Simulation summary

When ZrMoS4 [Pm] (+1.5% biaxial strain in the (001) plane) is calculated with HSE06+D3(BJ) (remark: without LO-TO splitting), the highest zone-center phonon frequency is 412 cm-1.
When tetragonal Sr2Zn [I4/mmm, #139] is calculated with DFT-HSE06 (remark: without LO-TO splitting), the highest zone-center phonon frequency is 107 cm-1.
We ran DFT-PBEsol on trigonal BaScPd2Ga2 [P-3m1, #164] (remark: without LO-TO splitting) and found that its highest zone-center phonon frequency is 224 cm-1.
When orthorhombic SrCaO2 [Pnma, #62] is calculated with rigid-ion Morse (force field) (remark: without LO-TO splitting), the highest zone-center phonon frequency is 637 cm-1.